WTa<sub>2</sub>CsTe<sub>2</sub>S<sub>4</sub> [Amm2] by DFT (r2SCAN) => density 6.31 g/cm³, energy above competing phases 23 meV/atom, cohesive energy 5.11 eV/atom, states at Fermi level 0.33 per eV per atom